Calculated properties

## gaseous Mo(PMe3)⁺, cation of: (trimethylphosphine)molybdenum
ωB97M-V//ωB97X-D3(BJ) results
ground-state spin multiplicity: 6

## anatase TiO2 co-doped with 1 Sr and 2 Ta on Ti sites per 8 formula units, most stable of the configurations tested, unstressed, P1 space group, axes in the ideal anatase setting with a ≤ b
PBEsol on r²SCAN+rVV10 geometries results
remark: this method missed its lab check
optical permittivity along a: 5.69
optical permittivity along b: 5.70
optical permittivity along c: 5.27

## gas-phase reaction P(OtBu)3 → P(OtBu)2 + OtBu
PBE0-D3(BJ) results
remark: not checked against measurements
bond dissociation enthalpy at 298 K: 357.9 kJ/mol
reaction entropy at 298 K and 1 bar: 211 J/(mol K)

## reaction CH4* → CH3* + H* on Mo(110) precovered with 7.1 CH3 per nm², 1.12 nm² surface supercell
harmonic transition-state theory on optB88-vdW//rev-vdW-DF2 results
remark: the same calculation in rev-vdW-DF2 missed its lab check on clean surfaces' barriers; the layer rearranges into a higher form than its reference, and a lower one may exist
log10 of the forward rate constant in s⁻¹ (200 °C): -1.1
log10 of the forward rate constant in s⁻¹ (300 °C): 0.8
log10 of the forward rate constant in s⁻¹ (400 °C): 2.2
log10 of the backward rate constant in s⁻¹ (300 °C, per site at unit coverages): 4.2
log10 of the reaction probability per collision from the gas (300 °C, if the layer doesn't block it): -11.3

## SiHCl3 on the clean Ta-terminated (0001) surface of θ-TaN, non-dissociative adsorption, θ = 1.12 nm⁻²
vdW-DF2 results
remark: the same calculation in r2SCAN+rVV10 missed its lab check; the surface is metastable, as it has a lower form; at best metastable, as a reacted form is lower in r2SCAN+rVV10
adsorption energy (negative if bound): -0.33 eV

## gaseous InCl3(NCMe), name: (acetonitrile)trichloroindium
ωB97X-D3(BJ) results
In-Cl distance (center to ligand): 2.312 Å
In-N distance: 2.286 Å
Cl-In-Cl angle: 118 degrees
smallest Cl-In-N angle: 98 degrees
largest Cl-In-N angle: 99 degrees

## gas-phase dissociation MoCl3(OtBu)⁻ → MoCl2(OtBu) + Cl⁻
ωB97M-V//ωB97X-D3(BJ) results
remark: not checked against measurements
dissociation energy at 0 K: 2.14 eV

## process HCl + Zr(OH)3(NHZr(OH)3) → Zr(OH)3(NH2) + ZrCl(OH)3 in the aqueous phase, non-ionized species at 1 mol·L⁻¹ in pure water, solvent not modeled explicitly
LC-ωPBE-D3(BJ)/SMD//B3LYP-D4 results
remark: checked against only a few measurements
Gibbs energy of reaction at 25 °C: -113.2 kJ/mol

## α-quartz silica, nearest-neighbor N_O–B_Si pair, charge +1, spin 1/2, about C1 symmetry, nucleus: O with 2 Si at 1.60 to 1.64 Å, 2.88 Å from the atom with the most spin
r²SCAN on HSE06 geometries results
quadrupole coupling eQVzz/h of ¹⁷O: -5.68 MHz
net spin on the atom (in its Voronoi cell): 0.008 electrons

## dissociation of adsorbed CH3C(CH)CH3 into CH3C(C)CH3* and H* on Si-terminated TaSi2(10-12)
harmonic transition-state theory on RPBE//rev-vdW-DF2 results
log10 of the forward rate constant in s⁻¹ (200 °C): 1.6
log10 of the forward rate constant in s⁻¹ (300 °C): 3.6
log10 of the forward rate constant in s⁻¹ (400 °C): 5.0
log10 of the backward rate constant in s⁻¹ (300 °C, per site at unit coverages): 4.6

## slab model of the orthorhombic Pca21 Hf0.5Zr0.5O2 (001) surface (free-standing, 12 cation layers), polar axis: c, ordering: alternate Hf and Zr planes, adsorbates per 26 Å²: 1 OH⁻ on positive face, 1 H⁺ on negative face
PBEsol on r²SCAN+rVV10 geometries results
remark: not checked against measurements
surface energy (mean of both faces, relative to the crystal and free H2O at 0 K): 1.20 J/m2
energy relative to the bulk monoclinic (P21/c) phase and free H2O at 0 K: 220.8 meV per cation
energy of the crystal that it was cut from relative to the bulk monoclinic (P21/c) phase: 55.8 meV per cation

## amorphous oxide with a metal composition of In:Ga:Zn = 10:1:1, O atom (bonded to 4 In; 3.92 Å from the defect) at interstitial H (charge -1; as a hydroxyl; nearest metals In at 2.4 Å, In at 2.5 Å, In at 2.6 Å, In at 2.7 Å and In at 2.9 Å)
HSE06 on r²SCAN geometries results
remark: such values missed their lab check; a learned potential made the glass; the structure isn't a minimum in HSE06; it may ionize in a larger cell; metals trap two of the electrons, and in HSE06 such forms are almost never as stable as charge +1; includes a lasting rearrangement of the glass
quadrupole coupling C_Q of ¹⁷O: 1.21 MHz

## the reaction N2* → 2 N* on Ir(211) precovered with 11.0 F per nm², 1.09 nm² cell
optB88-vdW//rev-vdW-DF2 results
remark: the same calculation in rev-vdW-DF2 missed its lab check on clean surfaces' barriers; the layer rearranges into a higher form than its reference, and a lower one may exist; the barrier may be too high, as the path starts above the reactants' lowest state
activation barrier from the adsorbed reactant: 2.30 eV
reverse activation barrier from the separately adsorbed products: 0.45 eV

## wurtzite AlN containing 16.7 at.% scandium relative to total cations, (0001)-oriented film at -1% biaxial strain, single Al40Sc8N48 special quasirandom structure
r2SCAN results
remark: not checked against measurements
static permittivity perpendicular to c (at fixed strain): 8.51
static permittivity along c (at fixed strain): 10.55

## dissociation of adsorbed CH3CH(CH3)OH into CH3CH(CH3)O* and H* on Al-terminated Al3Ti(110)
r²SCAN+rVV10//rev-vdW-DF2 results
remark: not checked against measurements
reaction energy (each species adsorbed separately): -0.88 eV

## diamond cubic Si [Fd-3m], Ga on Si's site next to Ga on Si's site, charge -1, spin 1/2, about D3d symmetry, nucleus: Si with 4 Si at 2.34 to 2.36 Å, 3.88 Å from the atom with the most spin, mean of 12 alike
r²SCAN on HSE06 geometries results
net spin on the atom (in its Voronoi cell): 0.001 electrons

## orthorhombic nickel monosilicide [Pnma], free-standing 0.17 nm thick (010) film, 1-atomic-layer slab
r2SCAN results
remark: this method missed its lab check on elements' work functions; as cut, the layer is separate chains rather than a bonded sheet; partly reconstructed from the ideal cut
work function: 4.87 eV

## diamond-cubic germanium, nearest-neighbor H_i–C_Ge pair, μ_tot(q = 0) = 1 μB, μ_tot(q = -1) = 0 μB, q = 0 in a metastable atomic configuration
HISS results
remark: it has rearranged away from the named sites; this method missed its lab check
transition level above valence band (0/-1): 0.34 eV
transition level below conduction band (0/-1): 0.73 eV

## 4H-silicon carbide [P63mc], point defect Ni_Si, 4H structure, defect on Si_h with net charge -1 and 3 unpaired electrons
r²SCAN + T-matrix results
remark: not checked against measurements; the defect's scattering is probably a little low; a weak resonance can come from the cell's size; leaves out scattering by the defect's spin or reorientation
resonant phonon-scattering frequency: 5.9 THz

## Si (Fd-3m) with Al on 0.781% of the Si sites (3.9×10²⁰ cm⁻³), periodic array of neutral dopants, at the undoped r2SCAN lattice, no spin-orbit coupling
LAK on r²SCAN geometries results
remark: the same calculation in HSE06 missed its lab check
calculated change in the band gap on doping (between the host-like band edges): -0.061 eV

## surface reaction cyclo[C(CH2CH3)(SiI2)CHCHCHCH]* → cyclo[C(CH2CH3)(SiI)CHCHCHCH]* + I* over the Si-terminated (111) plane of CoSi2
rev-vdW-DF2 results
remark: the saddle has no imaginary mode on a rigid slab
Si-I distance in the transition state (breaking bond): 2.79 Å
net Bader charge on the adsorbate in the transition state: -0.80 e
zero-point correction to the forward barrier: 0.00 eV

## non-crystalline In-Ga oxide of metal composition In:Ga = 1:5, In atom (bonded to 6 O; 2.85 Å from the defect) at interstitial H (charge -1; as a hydroxyl; nearest metals Ga at 2.5 Å, In at 2.5 Å, Ga at 2.5 Å, Ga at 2.8 Å and In at 2.9 Å)
HSE06 on r²SCAN geometries results
remark: such values missed their lab check, which had only other elements; a learned potential made the glass; metals trap two of the electrons, and in HSE06 such forms are almost never as stable as charge +1
quadrupole coupling C_Q of ¹¹⁵In: -217 MHz

## hexagonal ruthenium [P63/mmc], free-standing 0.64 nm diameter [0001] nanowire, 10 atoms per unit cell
RPBE on rescaled r²SCAN geometries results
largest atomic magnetic moment: 1.59 μB
lowest atomic magnetic moment (negative if opposed to the largest): -0.86 μB
net sum of the atomic magnetic moments (per 10-atom cell): 2.91 μB

## amorphous oxide with a metal composition of In:Ga:Zn = 4:1:1, In atom (bonded to 5 O; to 6 O without the defect; 2.15 Å from the defect) at an O vacancy (charge 0; the missing O was bonded to 3 In and 1 Zn; nearest metals Zn at 1.9 Å, In at 2.0 Å, In at 2.1 Å, In at 2.3 Å and In at 3.7 Å)
r2SCAN results
remark: such values missed their lab check, which had only other elements; a learned potential made the glass; it may ionize in a larger cell
quadrupole coupling C_Q of ¹¹⁵In: 164 MHz
field-gradient asymmetry η: 0.89

## OH-terminated amorphous InGaZnO4 (6.9 OH nm⁻²), surface Zn atom (bonded to 3 O, and to Cl of the adsorbate; 0.9 Å below the adsorbate-free surface's top heavy atom) beside intact adsorbed TaCl5, surface coverage 0.86 nm⁻²
r²SCAN+rVV10 results
remark: one small patch, and a learned potential made the glass; the surface is metastable, as it has a lower form; at best metastable, as a reacted form is lower; a bond of the surface opens
shortest bond length Zn-O: 1.85 Å
longest bond length Zn-O: 2.03 Å
bond length Zn-Cl (to the adsorbate): 2.31 Å

## amorphous Si3N4 with 4.3 NH2 and 4.3 NH per nm², reaction N-H* + MoO2Cl2 → N-MoO2Cl* + HCl at a full inhibitor layer of acetic acid (bound by AcOH + NH2* → C2H3O2* + NH3; 4.3 per nm²), less one molecule per cell,, 1.16 nm² cell
ωB97M-V//r²SCAN+rVV10 results
remark: not checked against measurements; its edge-sharing tetrahedra may be unusually reactive; one patch of a glass that a learned potential made; the slab has a lower form
transition-state energy (relative to the separated reactants): -0.08 eV
activation barrier (from the adsorbed state): 1.30 eV
reaction energy (from the separated reactants to the adsorbed products): -0.49 eV
reaction energy (from the separated reactants to the separated products): -0.11 eV

## Al(CH3)Cl2 on Al-terminated Al3Ta(110)
optB88-vdW//rev-vdW-DF2 results
remark: the same calculation in rev-vdW-DF2 missed its lab check on binding energies
harmonic free energy of adsorption at 10 Pa (200 °C): -0.69 eV
harmonic free energy of adsorption at 10 Pa (300 °C): -0.43 eV
harmonic free energy of adsorption at 10 Pa (400 °C): -0.17 eV

## the product complex of the gas-phase ligand exchange WCl6 + AlH(CH3)2 → WHCl5 + Al(CH3)2Cl, singlet
ωB97M-V//ωB97X-D3(BJ) results
remark: not checked against measurements
enthalpy at 298 K relative to the separated reactants: -163.8 kJ/mol

## m-HfO2(-111), clean before modification, with 1.5 O nm⁻² converted to 2 Br each, surface unit cell of 1.31 nm²
RPBE//r²SCAN+rVV10 results
shift of the vacuum level from the unmodified surface (against the potential deep in the slab): 0.70 eV

## an isolated pair of neutral Na and V atoms, lowest electronic state found, relative to the separate atoms
scalar-relativistic r²SCAN results
remark: not checked against measurements; r2SCAN's free V atom has a configuration that isn't the lowest in CCSD(T)
interaction energy (1.3 Å apart): 15.48 eV
interaction energy (1.4 Å apart): 10.18 eV
interaction energy (1.5 Å apart): 6.849 eV
interaction energy (1.6 Å apart): 4.732 eV
interaction energy (1.8 Å apart): 2.393 eV
interaction energy (2 Å apart): 1.023 eV

## non-crystalline In-Ga oxide of metal composition In:Ga = 1:2, O atom (bonded to 2 In and 2 Ga; 3.73 Å from the defect) at an O vacancy (charge 0; the missing O was bonded to 4 In; nearest metals In at 1.9 Å, In at 2.1 Å, In at 2.2 Å, Ga at 3.3 Å and In at 3.6 Å)
HSE06 on r²SCAN geometries results
remark: such values missed their lab check; a learned potential made the glass
quadrupole coupling C_Q of ¹⁷O: 3.28 MHz

## gaseous RuCl2Br, name: bromodichlororuthenium
ωB97X-D3(BJ) results
Ru-Cl distance (center to ligand): 2.198 Å
Ru-Br distance: 2.294 Å
Br-Ru-Cl angle: 104 degrees
Cl-Ru-Cl angle: 152 degrees